First-principles data

We ran r2SCAN+rVV10 on a-Si₀.₅₉C₀.₀₅N₀.₃₆ (density 2.618 g/cm³) (remark: a learned potential made the glass; this method failed its lab check; its conductivities tend to be low) and found that its Allen–Feldman thermal conductivity κAF at T = 100 K is 0.443 W m-1 K-1, its Allen–Feldman thermal conductivity κAF at T = 150 K is 0.660 W m-1 K-1, its Allen–Feldman thermal conductivity κAF at T = 200 K is 0.805 W m-1 K-1, its Allen–Feldman thermal conductivity κAF at T = 250 K is 0.902 W m-1 K-1, its Allen–Feldman thermal conductivity κAF at T = 400 K is 1.05 W m-1 K-1 and its Allen–Feldman thermal conductivity κAF at T = 500 K is 1.10 W m-1 K-1.
We ran r2SCAN+rVV10 on a-As₁₃Sb₃₄Se₅₃ (remark: a learned potential made the glass; this method failed its lab check; its conductivities tend to be low) and found that its Allen–Feldman thermal conductivity κAF at T = 100 K is 0.149 W m-1 K-1, its Allen–Feldman thermal conductivity κAF at T = 150 K is 0.159 W m-1 K-1, its Allen–Feldman thermal conductivity κAF at T = 200 K is 0.163 W m-1 K-1, its Allen–Feldman thermal conductivity κAF at T = 250 K is 0.165 W m-1 K-1, its Allen–Feldman thermal conductivity κAF at T = 400 K is 0.168 W m-1 K-1 and its Allen–Feldman thermal conductivity κAF at T = 500 K is 0.168 W m-1 K-1.
When a-Se₇₇Si₂₃ is calculated with r2SCAN+rVV10 (remark: a learned potential made the glass; this method failed its lab check; its conductivities tend to be low), the Allen–Feldman thermal conductivity κAF at T = 600 K is 0.144 W m-1 K-1.
When a-B₀.₄₈C₀.₃₇H₀.₁₅ (density 2.484 g/cm³) is calculated with r2SCAN+rVV10 (remark: a learned potential made the glass; the glass is under strong stress; this method failed its lab check; its conductivities tend to be low), the Allen–Feldman thermal conductivity κAF at T = 100 K is 0.459 W m-1 K-1, the Allen–Feldman thermal conductivity κAF at T = 150 K is 0.828 W m-1 K-1, the Allen–Feldman thermal conductivity κAF at T = 200 K is 1.17 W m-1 K-1, the Allen–Feldman thermal conductivity κAF at T = 250 K is 1.45 W m-1 K-1, the Allen–Feldman thermal conductivity κAF at T = 400 K is 2.00 W m-1 K-1 and the Allen–Feldman thermal conductivity κAF at T = 500 K is 2.20 W m-1 K-1.
When a-SiO₂-B₂O₃-Al₂O₃-GeO₂ (18.7 mol% B₂O₃, 10.3 mol% Al₂O₃ and 10.3 mol% GeO₂, balance SiO₂) is calculated with r2SCAN+rVV10 (remark: a learned potential made the glass; this method failed its lab check; its conductivities tend to be low), the Allen–Feldman thermal conductivity κAF at T = 100 K is 0.382 W m-1 K-1, the Allen–Feldman thermal conductivity κAF at T = 150 K is 0.521 W m-1 K-1, the Allen–Feldman thermal conductivity κAF at T = 200 K is 0.616 W m-1 K-1, the Allen–Feldman thermal conductivity κAF at T = 250 K is 0.686 W m-1 K-1, the Allen–Feldman thermal conductivity κAF at T = 400 K is 0.810 W m-1 K-1 and the Allen–Feldman thermal conductivity κAF at T = 500 K is 0.857 W m-1 K-1.
We ran r2SCAN+rVV10 on a-Al₂O₃-Na₂O (29 mol% Na₂O, balance Al₂O₃) (remark: a learned potential made the glass; this method failed its lab check; its conductivities tend to be low) and found that its Allen–Feldman thermal conductivity κAF at T = 100 K is 0.519 W m-1 K-1, its Allen–Feldman thermal conductivity κAF at T = 150 K is 0.759 W m-1 K-1, its Allen–Feldman thermal conductivity κAF at T = 200 K is 0.928 W m-1 K-1, its Allen–Feldman thermal conductivity κAF at T = 250 K is 1.05 W m-1 K-1, its Allen–Feldman thermal conductivity κAF at T = 400 K is 1.25 W m-1 K-1 and its Allen–Feldman thermal conductivity κAF at T = 500 K is 1.31 W m-1 K-1.
When a-Si₀.₄₂N₀.₃₅H₀.₂₃ (density 2.465 g/cm³) is calculated with r2SCAN+rVV10 (remark: a learned potential made the glass; this method failed its lab check; its conductivities tend to be low), the Allen–Feldman thermal conductivity κAF at T = 600 K is 1.10 W m-1 K-1.
When a-S₅Sb₄₀Se₅₅ is calculated with r2SCAN+rVV10 (remark: a learned potential made the glass; this method failed its lab check; its conductivities tend to be low), the Allen–Feldman thermal conductivity κAF at T = 600 K is 0.189 W m-1 K-1.
We ran r2SCAN+rVV10 on a-Ta₂O₅-TeO₂ (34.2 mol% Ta₂O₅, balance TeO₂) (remark: a learned potential made the glass; this method failed its lab check; its conductivities tend to be low) and found that its Allen–Feldman thermal conductivity κAF at T = 100 K is 0.310 W m-1 K-1, its Allen–Feldman thermal conductivity κAF at T = 150 K is 0.410 W m-1 K-1, its Allen–Feldman thermal conductivity κAF at T = 200 K is 0.480 W m-1 K-1, its Allen–Feldman thermal conductivity κAF at T = 250 K is 0.532 W m-1 K-1, its Allen–Feldman thermal conductivity κAF at T = 400 K is 0.619 W m-1 K-1 and its Allen–Feldman thermal conductivity κAF at T = 500 K is 0.648 W m-1 K-1.
When amorphous Si57Mg43 oxide is calculated with r2SCAN+rVV10 (remark: a learned potential made the glass; this method failed its lab check; its conductivities tend to be low), the Allen–Feldman thermal conductivity κAF at T = 600 K is 1.24 W m-1 K-1.
When amorphous Ta67La33 oxide is calculated with r2SCAN+rVV10 (remark: a learned potential made the glass; this method failed its lab check; its conductivities tend to be low), the Allen–Feldman thermal conductivity κAF at T = 100 K is 0.355 W m-1 K-1, the Allen–Feldman thermal conductivity κAF at T = 150 K is 0.465 W m-1 K-1, the Allen–Feldman thermal conductivity κAF at T = 200 K is 0.544 W m-1 K-1, the Allen–Feldman thermal conductivity κAF at T = 250 K is 0.601 W m-1 K-1, the Allen–Feldman thermal conductivity κAF at T = 400 K is 0.697 W m-1 K-1 and the Allen–Feldman thermal conductivity κAF at T = 500 K is 0.728 W m-1 K-1.
When a-Y₂O₃-SiO₂ (41.8 mol% Y₂O₃, balance SiO₂) is calculated with r2SCAN+rVV10 (remark: a learned potential made the glass; this method failed its lab check; its conductivities tend to be low), the Allen–Feldman thermal conductivity κAF at T = 100 K is 0.426 W m-1 K-1, the Allen–Feldman thermal conductivity κAF at T = 150 K is 0.568 W m-1 K-1, the Allen–Feldman thermal conductivity κAF at T = 200 K is 0.660 W m-1 K-1, the Allen–Feldman thermal conductivity κAF at T = 250 K is 0.724 W m-1 K-1, the Allen–Feldman thermal conductivity κAF at T = 400 K is 0.827 W m-1 K-1 and the Allen–Feldman thermal conductivity κAF at T = 500 K is 0.862 W m-1 K-1.